Calculated properties

r2SCAN gives Bi substituting for S (Bi_S) in tetragonal Cu2 S4 Sn1 Zn1 (I-4, No. 82) (substitution level 1/16) a calculated energy separation between the highest filled and lowest empty states of 0.000 eV.
PBEsol gives Cu substituting for Zn (Cu_Zn) (site 1 of 7) in rhombohedral ordered Mg0.125Zn0.875O (R3m, No. 160) (substitution level 1/21) (remark: doubtful: this method may have relaxed the cell to another structure than the given one) a calculated energy separation between the highest filled and lowest empty states of 0.000 eV.
N12 gives tetragonal Ag1 B1 Hg2 Se4 (I-4, No. 82) a calculated energy separation between the highest filled and lowest empty states of 0.000 eV.
PBEsol gives Zn substituting for In in TaRu2In (P4/mmm) (1 in 8) a calculated energy separation between the highest filled and lowest empty states of 0.000 eV.
DD-RSH-CAM predicts that a neutral Re interstitial in Re2SeTe3 (P-1) (36-atom cell) (remark: doubtful: a hybrid seldom loses a moment, so this one has probably kept a false state from its start) has a calculated energy separation between the highest filled and lowest empty states of 0.000 eV, a cell spin magnetic moment of 0.000 μB and a maximum local spin moment of 0.112 μB.
PBEsol predicts that P substituting for Ge (site 3 of 6) in Sn2SiGe3 (P1) (1 in 12) has a calculated energy separation between the highest filled and lowest empty states of 0.000 eV.
HSE06 predicts that Bi substituting for Te (Bi_Te) (site 1 of 3) in monoclinic Cd4 Hg4 S5 Te3 (Pm, No. 6) (substitution level 1/6) has a calculated energy separation between the highest filled and lowest empty states of 0.000 eV.
HSE06 gives a neutral F vacancy in TlGaF6 (R-3) (32-atom cell) a calculated energy separation between the highest filled and lowest empty states of 1.149 eV, a cell spin magnetic moment of 1 μB and a maximum local spin moment of 0.485 μB.
HSE06 predicts that In substituting for Cd (In_Cd) in hexagonal Ba1 Cd1 O1 Se1 (P6_3mc, No. 186) (substitution level 1/8) has a calculated energy separation between the highest filled and lowest empty states of 0.000 eV.
DD-RSH-CAM predicts that Sr2MgPoO6 (C2/m) has a calculated energy separation between the highest filled and lowest empty states of 4.114 eV.
PBEsol gives a neutral S self-interstitial (S_i) in trigonal Pb6 S2 Se3 Te1 (P-3m1, No. 164) (36-atom supercell) a calculated energy separation between the highest filled and lowest empty states of 0.199 eV.
r2SCAN+D3(BJ) predicts that Br substituting for S (Br_S) (3-fold site) in monoclinic S1 Sb2 Te2 (Cm, No. 8) (substitution level 1/6) has a calculated energy separation between the highest filled and lowest empty states of 0.000 eV.
HSE06 predicts that Ge substituting for P (Ge_P) (site 4 of 5) in monoclinic Al2 In4 N1 P5 (Pm, No. 6) (substitution level 1/10) has a calculated energy separation between the highest filled and lowest empty states of 0.000 eV.
OFR2 predicts that a neutral Ni-on-P antisite defect (Ni_P) in tetragonal Ba1 Ni1 P2 Ti1 (I-4m2, No. 119) (25-atom supercell) has a calculated energy separation between the highest filled and lowest empty states of 0.000 eV.
TM predicts that monoclinic Ge3 Sb2 Se2 Te4 (Cm, No. 8) has a calculated energy separation between the highest filled and lowest empty states of 0.000 eV.
HSE06 predicts that a neutral missing Ni atom (V_Ni) in cubic Ga1 Ni1 Ta1 (F-43m, No. 216) (24-atom supercell) has a calculated energy separation between the highest filled and lowest empty states of 0.083 eV.
PBEsol predicts that orthorhombic ordered In0.75Al0.25N (Amm2, No. 38) has a calculated energy separation between the highest filled and lowest empty states of 0.176 eV.
r2SCAN+D3(BJ) predicts that a neutral missing Se atom (V_Se) (next to 3 Bi) in trigonal Bi2 In2 Se5 (P-3m1, No. 164) (36-atom supercell) has a calculated energy separation between the highest filled and lowest empty states of 0.000 eV.
r2SCAN predicts that a neutral missing Ga atom (V_Ga) (site 4 of 6) in rhombohedral Al1 As1 Ga6 P6 (R3m, No. 160) (42-atom supercell) has a calculated energy separation between the highest filled and lowest empty states of 0.000 eV.
MS1 gives a neutral missing Zn atom (V_Zn) (site 3 of 4) in monoclinic Cd3 O7 Zn4 (Cm, No. 8) (28-atom supercell) a calculated energy separation between the highest filled and lowest empty states of 0.000 eV.
r2SCAN+rVV10 gives monoclinic ordered Sn0.1875Si0.3125Ge0.5 (Pm, No. 6) a calculated energy separation between the highest filled and lowest empty states of 0.095 eV.
HISS+SOC gives a neutral missing S atom (V_S) (site 2 of 8) in a sheet of Mo4 S8 Se2 Ti1 (30-atom supercell) a calculated energy separation between the highest filled and lowest empty states of 0.152 eV.
LDA predicts that N substituting for Ge (N_Ge) in orthorhombic Ge1 Si5 (Pmn2_1, No. 31) (substitution level 1/4) has a calculated energy separation between the highest filled and lowest empty states of 0.000 eV.
HISS gives Pb substituting for Si (Pb_Si) (site 2 of 2) in monoclinic Se2 Si1 (P2_1/c, No. 14) (substitution level 1/8) a calculated energy separation between the highest filled and lowest empty states of 1.802 eV.